Simulation summary

RPBE gives a regular Si-N bond near the interface of nitrided SiO2 on the polar faces of 4H-SiC (1.6 Å into the amorphous SiO2 from interface 1, the Si face, (0001), of 4H-SiC against nitrided SiO2, total charge 0, reaction: Si-N + H2 → Si-H + H-N) (remark: one path at one site in one model; may include a change elsewhere in the stack; not checked against measurements) a ΔE‡ (forward) of 2.40 eV, an E$_a$,rev of 1.29 eV and an energy change of the reaction (products minus reactants) of 1.11 eV.
DFT (r2SCAN) predicts that a Ge dangling bond (backed by two Si and one Ge) near the interface of SiO2 on relaxed Si0.5Ge0.5(001) (0.5 Å into the Si0.5Ge0.5 from interface 2, total charge -1, reaction: Ge-H + H in a bond of the channel → bare Ge + H2) (remark: one path at one site in one model; the bonds that change differ from those named; may include a change elsewhere in the stack; the same calculation in HSE06 missed its lab check) has a ΔE‡ (forward) of 0.99 eV, an E$_a$,rev of 1.39 eV and an energy change of the reaction (products minus reactants) of -0.40 eV.